First-principles data

GaSiS₃ (P3̄1m) (at T = 600 K) was studied in r2SCAN+rVV10, where its median speed of the phonons responsible for heat conduction along the easiest heat-flow direction equals 3.1 km/s and its median lifetime of heat-carrying phonons along the direction of highest thermal conductivity equals 4.8 ps.

strontium dysprosium oxide (SrDy₂O₄) (Pnma) (at T = 300 K) was studied in r²SCAN, where its median speed of the phonons responsible for heat conduction along the easiest heat-flow direction equals 2.0 km/s and its median lifetime of heat-carrying phonons along the direction of highest thermal conductivity equals 5.4 ps.

Within r2SCAN+rVV10, SnGe₃S₄ (Pm) (at T = 300 K) is found to have a median group velocity of heat-carrying phonons along the direction of lowest thermal conductivity of 1.6 km/s and a median phonon lifetime (heat-carrying modes, minimum-κ direction) of 31 ps.

Within r2SCAN+rVV10, La4N2Te2S (C2/m) (at 300 K) is found to have a median speed of the phonons responsible for heat conduction along the easiest heat-flow direction of 1.5 km/s and a median lifetime of heat-carrying phonons along the direction of highest thermal conductivity of 10 ps.

Within r²SCAN, tin oxide (Sn₃O₄) (P4₂/mbc) (at T = 300 K) is found to have a median group velocity of heat-carrying phonons along the direction of lowest thermal conductivity of 1.8 km/s and a median phonon lifetime (heat-carrying modes, minimum-κ direction) of 33 ps.

Within r²SCAN, yttrium carbide (Y₄C₇) (P2₁/c) (at T = 300 K) is found to have a median speed of the phonons responsible for heat conduction along the easiest heat-flow direction of 2.1 km/s and a median lifetime of heat-carrying phonons along the direction of highest thermal conductivity of 9.2 ps.

Within r2SCAN+rVV10, BaSrMgSbP (Cmc2₁) (at T = 300 K) is found to have a median group velocity of heat-carrying phonons along the direction of lowest thermal conductivity of 1.5 km/s and a median phonon lifetime (heat-carrying modes, minimum-κ direction) of 23 ps.

Within r²SCAN, AcOCl (P4/nmm) (at T = 300 K) is found to have a median speed of the phonons responsible for heat conduction along the easiest heat-flow direction of 1.7 km/s and a median lifetime of heat-carrying phonons along the direction of highest thermal conductivity of 9.5 ps.